DFT results

V₆RuCo (#200) by PBEsol => atomic volume 13 Å³ per atom
BiSb₂Te₄ (#166) by BEEF-vdW => atomic volume 35 Å³ per atom